a learned potential, on a structure that it relaxed and DFT didn't gives TiIrGe (#62) (partner: Ru(0001), face: (0 1 0)) an adhesion work with the ruthenium (0001) surface predicted by a machine-learned interatomic potential on its own optimized geometry, without DFT optimization of 4.98 J/m², a MLIP wetting ratio with Ru(0001) (MLIP-relaxed structure, no DFT relaxation) of 0.765 and a ML-potential excess energy per unit area of the interface with Ru(0001) (relaxed with the same potential only, not with DFT) of 0.90 J/m².